With scalar-relativistic LDA, we obtain for an isolated Al⁰–V⁰ atom pair (collision: head-on, energy: CM frame, electronic state: lowest found) (remark: not checked against measurements) a closest-approach distance at 1000 eV of 0.4291 Å and a closest-approach distance at 3000 eV of 0.2782 Å.

With scalar-relativistic LDA, we obtain for an isolated Mg⁰–P⁰ atom pair (collision: head-on, energy: CM frame, electronic state: lowest found) (remark: not checked against measurements) a closest-approach distance at 1000 eV of 0.3758 Å and a closest-approach distance at 3000 eV of 0.2306 Å.